First-principles data

An In atom (bonded to 5 O; 3.25 Å from the defect) at an O vacancy holding two H (charge 0; as two H on metals; the missing O was bonded to 2 Ga and 2 Zn; nearest metals Ga at 1.8 Å, Zn at 2.1 Å, Ga at 2.7 Å, Zn at 2.7 Å and Zn at 3.6 Å) in low-density amorphous InGaZnO4 (5.24 g/cm³) was studied in HSE06 on r2SCAN geometries (remark: such values missed their lab check, which had only other elements; a learned potential made the glass; includes a lasting rearrangement of the glass), where its C_Q (e²qQ/h) of ¹¹⁵In equals -244 MHz.